FeAl10Mo9O30 (P1) / r²SCAN+U / Young modulus 162 GPa
tetragonal AlNb3Zr2GeSi2 (#76) / r2SCAN meta-GGA / Young modulus 268 GPa